BiK$_{2}$LaTe$_{4}$ (space group P2/m, no. 10)
functional: PET-MAD-S 1.6 (machine-learned potential)
bulk modulus: 27 GPa

Cd$_{4}$HgSSe$_{4}$ (space group R3m, no. 160)
functional: PET-OMAD-S (machine-learned potential)
bulk modulus: 53 GPa